Computed values

cubic Mo in Im$\bar{3}$m, #229, Os_Mo at the unstable stacking fault along the 1/2[1$\bar{1}$1] slip path on (110) / PBEsol on r2SCAN geometries (remark: not checked against measurements) / segregation energy at the site closest to the fault plane (negative = bound) -0.444 eV
Rh–Cs pair (neutral atoms, isolated), lowest electronic state found, spin-unrestricted / scalar-relativistic r2SCAN / expectation value of S² at a separation of 1.4 Å 0.00 / expectation value of S² at a separation of 1.5 Å 0.00 / expectation value of S² at a separation of 1.6 Å 0.00 / expectation value of S² at a separation of 1.8 Å 0.00 / expectation value of S² at a separation of 2 Å 0.00 / expectation value of S² at a separation of 2.2 Å 0.00
monoclinic ordered Hf$_{0.5}$Zr$_{0.5}$O$_{2}$ in Pc, #7, Si-for-Hf substitution (Si$_{Hf}$), polar orthorhombic phase, Hf and Zr in alternate (001) planes, charge -1, spin 1/2, about C1 symmetry, nucleus: Si with 3 O at 1.67 to 1.70 Å, part of the defect and with the most spin / DD-PBE0 on HSE06 geometries (remark: the isotropic part lacks core polarization) / isotropic ²⁹Si hyperfine parameter A$_{iso}$ -1690 MHz / anisotropic part b of the silicon-29 hyperfine interaction (where A∥ = a + 2b) -58.1 MHz
adlayer of MoCp on Si-terminated Mo3Si(110), 2.03 nm² cell / rev-vdW-DF2 (remark: not checked against measurements) / mean energy of formation per adsorbate from Mo(s), CH$_{4}$(g) and H$_{2}$(g) at 0.5 per nm² 4.23 eV / mean energy of formation per adsorbate from Mo(s), CH$_{4}$(g) and H$_{2}$(g) at 1.0 per nm² 4.27 eV / mean energy of formation per adsorbate from Mo(s), CH$_{4}$(g) and H$_{2}$(g) at 1.5 per nm² 4.31 eV / mean energy of formation per adsorbate from Mo(s), CH$_{4}$(g) and H$_{2}$(g) at 2.0 per nm² 4.30 eV / mean energy of formation per adsorbate from Mo(s), CH$_{4}$(g) and H$_{2}$(g) at 3.0 per nm² 4.63 eV / mean energy of formation per adsorbate from Mo(s), CH$_{4}$(g) and H$_{2}$(g) at 3.4 per nm² 4.79 eV
Si in-diffusion saddle point for the mixed Al–Sc termination of Al$_{3}$Sc(111), 1.1 Si atoms/nm², between its most stable site on the surface and that up to 2.15 Å deep / rev-vdW-DF2 (remark: the saddle leads to a state with a displaced host atom) / height of Si relative to the top atomic plane of the clean surface 1.14 angstrom / r(Si–nearest Al) 2.40 angstrom / Bader effective charge of Si -1.60 e
Hf$_{0.5}$Zr$_{0.5}$O$_{2}$:Ni (6.25 cat%) in the monoclinic P21/c phase with compensating V_O on 3.12% of sites, stress-free, one quasi-random Hf15Zr15Ni2O62 cell / r2SCAN+rVV10 / mean BEC of Ni 2.08 e / mean BEC of Hf 5.14 e / mean BEC of Zr 5.20 e / mean BEC of O -2.57 e
surface decomposition of MoO(OH)Cl$_{2}$* to MoO$_{2}$Cl$_{2}$* + H* on the Si termination of tetragonal-phase MoSi$_{2}$(112) / rev-vdW-DF2 (remark: this method puts whole depositions too far uphill) / reaction energy with each species adsorbed separately -0.23 eV
amorphous In-Ga-Zn oxide (In:Ga:Zn = 1:1:4), O atom (bonded to 4 Zn; to 3 Zn without the defect; 3.21 Å from the defect) at interstitial H (charge -1; as a hydroxyl; nearest metals In at 2.5 Å, Zn at 2.7 Å, Zn at 2.7 Å, Zn at 2.7 Å and Zn at 2.7 Å) / LAK on r2SCAN geometries (remark: such values missed their lab check; a learned potential made the glass; metals trap two of the electrons, and in HSE06 such forms are almost never as stable as charge +1; includes a lasting rearrangement of the glass) / ¹⁷O C_Q 2.29 MHz